Simulation summary

formula & symmetry & theory & result \\
\hline
Cd2SiO4 & Fd-3m & a calculation of effective masses (r²SCAN on HSE06's structure, without spin-orbit coupling) & effective hole mass mh* along the direction of smallest mass 1.66 m_e; highest hole effective mass in any crystal direction 1.66 m_e; splitting between the top two valence bands at the VBM 0.00 eV; minimum energy separation to the next conduction band for states near the CBM 1.95 eV; minimum VB1–VB2 splitting over states near the VBM 0.00 eV \\
CdLaI5 & C2/m, monoclinic & a calculation of effective masses (r²SCAN on HSE06+D3's structure, without spin-orbit coupling) & effective hole mass mh* along the direction of smallest mass 0.64 m_e; highest hole effective mass in any crystal direction 2.15 m_e; splitting between the top two valence bands at the VBM 0.37 eV; minimum energy separation to the next conduction band for states near the CBM 0.14 eV; minimum VB1–VB2 splitting over states near the VBM 0.13 eV; abs(Ec↑ − Ec↓) 0.00 eV \\
GaSbO4 & P-42_1m, tetragonal & a calculation of effective masses (r²SCAN on HSE06's structure, without spin-orbit coupling) & effective hole mass mh* along the direction of smallest mass 1.40 m_e; highest hole effective mass in any crystal direction 2.00 m_e; splitting between the top two valence bands at the VBM 0.74 eV; minimum energy separation to the next conduction band for states near the CBM 4.09 eV; minimum VB1–VB2 splitting over states near the VBM 0.62 eV \\
WHgBa2O6 & Fm-3m, cubic & a calculation of effective masses (r²SCAN on HSE06's structure, without spin-orbit coupling) & effective hole mass mh* along the direction of smallest mass 0.64 m_e; highest hole effective mass in any crystal direction 0.64 m_e; splitting between the top two valence bands at the VBM 0.00 eV; minimum energy separation to the next conduction band for states near the CBM 0.32 eV; minimum VB1–VB2 splitting over states near the VBM 0.00 eV; larger of mean me* and mean mh* at the r²SCAN level 0.64 m_e \\
AlInK2S4 & I-4, tetragonal & DFT (r2SCAN) & effective hole mass mh* along the direction of smallest mass 0.97 m_e; highest hole effective mass in any crystal direction 2.47 m_e; hole density-of-states effective mass 1.52 m_e; splitting between the top two valence bands at the VBM 0.43 eV; minimum VB1–VB2 splitting over states near the VBM 0.34 eV; splitting between the spin-up and spin-down valence band maxima 0.00 eV \\
FeOCl-type ZrNBr & - & r²SCAN+D4 & effective hole mass mh* along the direction of smallest mass 0.41 m_e; highest hole effective mass in any crystal direction 14.76 m_e; splitting between the top two valence bands at the VBM 0.50 eV; mean conduction-band effective mass parallel to the layers 0.35 m_e \\
TaNaO2 & P6_3/mmc, hexagonal & a calculation of effective masses (r²SCAN on HSE06's structure, without spin-orbit coupling) & effective hole mass mh* along the direction of smallest mass 0.62 m_e; highest hole effective mass in any crystal direction 0.95 m_e; splitting between the top two valence bands at the VBM 0.68 eV; minimum energy separation to the next conduction band for states near the CBM 0.25 eV; minimum VB1–VB2 splitting over states near the VBM 0.43 eV \\
InZnPS & Pmn2_1, orthorhombic & a calculation of effective masses (r²SCAN on HSE06's structure, without spin-orbit coupling) & effective hole mass mh* along the direction of smallest mass 0.17 m_e; highest hole effective mass in any crystal direction 15.47 m_e; splitting between the top two valence bands at the VBM 0.95 eV; minimum energy separation to the next conduction band for states near the CBM 0.85 eV; minimum VB1–VB2 splitting over states near the VBM 0.25 eV; larger of mean me* and mean mh* at the r²SCAN level 0.42 m_e \\
Th3N4 & R-3m, rhombohedral & a calculation of effective masses (r²SCAN on HSE06's structure, without spin-orbit coupling) & effective hole mass mh* along the direction of smallest mass 0.72 m_e; highest hole effective mass in any crystal direction 28.73 m_e; splitting between the top two valence bands at the VBM 0.78 eV; minimum energy separation to the next conduction band for states near the CBM 1.01 eV; minimum VB1–VB2 splitting over states near the VBM 0.53 eV \\
TaKTe2 & P-6m2, hexagonal & a calculation of effective masses (r²SCAN on HSE06+D3's structure, without spin-orbit coupling) & effective hole mass mh* along the direction of smallest mass 0.33 m_e; highest hole effective mass in any crystal direction 8.44 m_e; splitting between the top two valence bands at the VBM 2.85 eV; minimum energy separation to the next conduction band for states near the CBM 0.93 eV; minimum VB1–VB2 splitting over states near the VBM 2.73 eV; larger of mean me* and mean mh* at the r²SCAN level 0.76 m_e \\
beta-AlGaO3 & - & a calculation of effective masses (r²SCAN on HSE06's structure, without spin-orbit coupling) & effective hole mass mh* along the direction of smallest mass 2.20 m_e; highest hole effective mass in any crystal direction 6.73 m_e; splitting between the top two valence bands at the VBM 0.68 eV; minimum energy separation to the next conduction band for states near the CBM 2.22 eV; minimum VB1–VB2 splitting over states near the VBM 0.32 eV \\
LiNi2CrO4 & P2/m & r²SCAN+U & effective hole mass mh* along the direction of smallest mass 0.86 m_e; highest hole effective mass in any crystal direction 3.40 m_e; splitting between the top two valence bands at the VBM 0.71 eV \\
Ga2Mg3O6 & C2/m, monoclinic & a calculation of effective masses (r²SCAN on HSE06's structure, without spin-orbit coupling) & effective hole mass mh* along the direction of smallest mass 0.77 m_e; highest hole effective mass in any crystal direction 44.48 m_e; splitting between the top two valence bands at the VBM 0.44 eV; minimum energy separation to the next conduction band for states near the CBM 3.54 eV; minimum VB1–VB2 splitting over states near the VBM 0.16 eV \\
WO3 & I4mm, tetragonal & r²SCAN+D4 & effective hole mass mh* along the direction of smallest mass 1.05 m_e; splitting between the top two valence bands at the VBM 1.47 eV; mean conduction-band effective mass parallel to the layers 0.22 m_e \\
Ag3K3As2 & R-3m, rhombohedral & a calculation of effective masses (r²SCAN on HSE06's structure, without spin-orbit coupling) & effective hole mass mh* along the direction of smallest mass 0.87 m_e; highest hole effective mass in any crystal direction 1.87 m_e; splitting between the top two valence bands at the VBM 0.00 eV; minimum energy separation to the next conduction band for states near the CBM 0.71 eV; minimum VB1–VB2 splitting over states near the VBM 0.00 eV; larger of mean me* and mean mh* at the r²SCAN level 1.06 m_e \\
Al2K2Sb2O7 & P-3m1, trigonal & a calculation of effective masses (r²SCAN on HSE06's structure, without spin-orbit coupling) & effective hole mass mh* along the direction of smallest mass 1.58 m_e; highest hole effective mass in any crystal direction 7.88 m_e; splitting between the top two valence bands at the VBM 0.45 eV; minimum energy separation to the next conduction band for states near the CBM 1.30 eV; minimum VB1–VB2 splitting over states near the VBM 0.23 eV \\
Ra2HfO4 & I4/mmm & a calculation of effective masses (r²SCAN on HSE06's structure, without spin-orbit coupling) & effective hole mass mh* along the direction of smallest mass 0.82 m_e; highest hole effective mass in any crystal direction 2.15 m_e; splitting between the top two valence bands at the VBM 0.63 eV; minimum energy separation to the next conduction band for states near the CBM 0.10 eV; minimum VB1–VB2 splitting over states near the VBM 0.35 eV \\
ordered Ba0.5Sr0.5O & I4_1/amd, tetragonal & a calculation of effective masses (r²SCAN on HSE06's structure, without spin-orbit coupling) & effective hole mass mh* along the direction of smallest mass 0.69 m_e; highest hole effective mass in any crystal direction 23.09 m_e; splitting between the top two valence bands at the VBM 0.00 eV; minimum energy separation to the next conduction band for states near the CBM 0.00 eV; minimum VB1–VB2 splitting over states near the VBM 0.00 eV; abs(Ec↑ − Ec↓) 0.00 eV \\
YKO2 & P6_3/mmc, hexagonal & a calculation of effective masses (r²SCAN on HSE06's structure, without spin-orbit coupling) & effective hole mass mh* along the direction of smallest mass 2.44 m_e; highest hole effective mass in any crystal direction 13.56 m_e; splitting between the top two valence bands at the VBM 0.00 eV; minimum energy separation to the next conduction band for states near the CBM 0.47 eV; minimum VB1–VB2 splitting over states near the VBM 0.00 eV; abs(Ec↑ − Ec↓) 0.00 eV \\
In2GeSiO6 & P-31c, trigonal & a calculation of effective masses (r²SCAN on HSE06's structure, without spin-orbit coupling) & effective hole mass mh* along the direction of smallest mass 0.26 m_e; highest hole effective mass in any crystal direction 2.48 m_e; splitting between the top two valence bands at the VBM 0.98 eV; minimum energy separation to the next conduction band for states near the CBM 1.43 eV; minimum VB1–VB2 splitting over states near the VBM 0.76 eV; abs(Ec↑ − Ec↓) 0.00 eV \\
GaTeI & Pnnm, orthorhombic & a calculation of effective masses (r²SCAN on HSE06+D3's structure, without spin-orbit coupling) & effective hole mass mh* along the direction of smallest mass 0.51 m_e; highest hole effective mass in any crystal direction 4.42 m_e; splitting between the top two valence bands at the VBM 0.05 eV; minimum energy separation to the next conduction band for states near the CBM 0.00 eV; minimum VB1–VB2 splitting over states near the VBM 0.00 eV \\
InGaTe2 & R3m & a calculation of effective masses (r²SCAN on HSE06+D3's structure, without spin-orbit coupling) & effective hole mass mh* along the direction of smallest mass 0.09 m_e; highest hole effective mass in any crystal direction 0.83 m_e; splitting between the top two valence bands at the VBM 1.06 eV; minimum energy separation to the next conduction band for states near the CBM 1.36 eV; minimum VB1–VB2 splitting over states near the VBM 0.97 eV; larger of mean me* and mean mh* at the r²SCAN level 0.24 m_e \\
In2MgSe4 & R-3m, rhombohedral & a calculation of effective masses (r²SCAN on HSE06's structure, without spin-orbit coupling) & effective hole mass mh* along the direction of smallest mass 1.68 m_e; splitting between the top two valence bands at the VBM 0.29 eV; minimum energy separation to the next conduction band for states near the CBM 0.69 eV; minimum VB1–VB2 splitting over states near the VBM 0.00 eV; larger of mean me* and mean mh* at the r²SCAN level 2.52 m_e \\
LiGe2N3 & Cmc21 & a calculation of effective masses (r²SCAN on HSE06's structure, without spin-orbit coupling) & effective hole mass mh* along the direction of smallest mass 1.19 m_e; highest hole effective mass in any crystal direction 5.55 m_e; splitting between the top two valence bands at the VBM 0.06 eV; minimum energy separation to the next conduction band for states near the CBM 1.84 eV; minimum VB1–VB2 splitting over states near the VBM 0.00 eV \\